Simulation summary

the reaction ScCp2Cl(g) + 4 Al(C2H5)3(g) → Al3Sc(s) + AlCl(g) + 2 CpH(g) + 12 C2H4(g) + 5 H2(g) was studied in r2SCAN+rVV10//rev-vdW-DF2 (remark: this method missed its lab check, putting depositions too far uphill), where its reaction energy without zero-point or thermal corrections equals 15.35 eV, its ΔG at 200 °C with each gas at 1 bar equals 4.38 eV, its ΔG at 300 °C with each gas at 1 bar equals 2.43 eV and its ΔG at 400 °C with each gas at 1 bar equals 0.51 eV.
the reaction 3/2 [RhCl(PF3)2]2(g) + 11/2 SiH4(g) → Rh3Si4(s) + 6 PF3(g) + 3/2 SiCl2(g) + 11 H2(g) was studied in rev-vdW-DF2 (remark: this method missed its lab check, putting depositions too far uphill), where its reaction energy without zero-point or thermal corrections equals -2.79 eV, its ΔG at 200 °C with each gas at 1 bar equals -10.88 eV, its ΔG at 300 °C with each gas at 1 bar equals -12.39 eV and its ΔG at 400 °C with each gas at 1 bar equals -13.90 eV.
the reaction Ru(dmpd)2(g) + 28 O3(g) → Ru(s) + 14 CO2(g) + 11 H2(g) + 28 O2(g) (dmpd: 2,4-dimethylpentadienyl) was studied in RPBE//rev-vdW-DF2 (remark: this method missed its lab check, putting depositions too far uphill), where its reaction energy without zero-point or thermal corrections equals -95.51 eV, its ΔG at 200 °C with each gas at 1 bar equals -112.53 eV, its ΔG at 300 °C with each gas at 1 bar equals -115.77 eV and its ΔG at 400 °C with each gas at 1 bar equals -118.97 eV.
Within RPBE//rev-vdW-DF2, the reaction of 1 mol of MoF$_{5}$ gas with 5/4 mol of SiH$_{4}$ gas yielding 1 mol of solid Mo, 5/4 mol of SiF$_{4}$ gas and 5/2 mol of H$_{2}$ gas (remark: this method missed its lab check, putting depositions too far uphill) is found to have a reaction energy without zero-point or thermal corrections of -5.12 eV, a ΔG at 200 °C with each gas at 1 bar of -5.64 eV, a ΔG at 300 °C with each gas at 1 bar of -5.74 eV and a ΔG at 400 °C with each gas at 1 bar of -5.84 eV.
the reaction IrCl(CO)3(g) → Ir(s) + 3/2 C(s) + 3/2 CO2(g) + 1/2 Cl2(g) was studied in optB88-vdW//rev-vdW-DF2 (remark: this method missed its lab check, putting depositions too far uphill), where its reaction energy without zero-point or thermal corrections equals -0.83 eV, its ΔG at 200 °C with each gas at 1 bar equals -1.08 eV, its ΔG at 300 °C with each gas at 1 bar equals -1.13 eV and its ΔG at 400 °C with each gas at 1 bar equals -1.18 eV.
MoSi$_{2}$ deposition via Mo(C$_{6}$H$_{6}$)$_{2}$(g) + 2 SiHCl$_{3}$(g) + 2 H$_{2}$(g) → MoSi$_{2}$(s) + 2 C$_{6}$H$_{6}$(g) + 6 HCl(g) was studied in rev-vdW-DF2 (remark: this method missed its lab check, putting depositions too far uphill), where its reaction energy without zero-point or thermal corrections equals 1.53 eV, its ΔG at 200 °C with each gas at 1 bar equals -0.53 eV, its ΔG at 300 °C with each gas at 1 bar equals -0.95 eV and its ΔG at 400 °C with each gas at 1 bar equals -1.37 eV.
Within RPBE//rev-vdW-DF2, the reaction Rh(acac)(cod)(g) → Rh(s) + 29/4 C(s) + CO2(g) + 19/4 CH4(g) (acac: acetylacetonate, cod: 1,5-cyclooctadiene) (remark: this method missed its lab check, putting depositions too far uphill) is found to have a reaction energy without zero-point or thermal corrections of -4.36 eV, a ΔG at 200 °C with each gas at 1 bar of -7.81 eV, a ΔG at 300 °C with each gas at 1 bar of -8.45 eV and a ΔG at 400 °C with each gas at 1 bar of -9.07 eV.
Within RPBE//rev-vdW-DF2, the reaction Ir(MeCp)(cod)(g) + 14 (CH3)2NNH2(g) → Ir(s) + 14 CH3NCH2(g) + 14 HCN(g) + 47/2 H2(g) (cod: 1,5-cyclooctadiene) (remark: this method missed its lab check, putting depositions too far uphill) is found to have a reaction energy without zero-point or thermal corrections of 19.65 eV, a ΔG at 200 °C with each gas at 1 bar of -12.83 eV, a ΔG at 300 °C with each gas at 1 bar of -18.17 eV and a ΔG at 400 °C with each gas at 1 bar of -23.58 eV.